{"formula": "Hf2Zr4B3C", "sg": "C2", "xc": "WC", "formation energy [eV atom⁻¹]": -0.5}
{"formula": "Hg₃PI₃", "sg": "Pm", "xc": "DFT-PBEsol", "formation energy [eV atom⁻¹]": -0.3}